1. gaseous Cr(CO)5(SMe2)⁺, doublet, cation of: pentacarbonyl(dimethyl sulfide)chromium: ωB97X-D3(BJ) zero-point energy 3.274 eV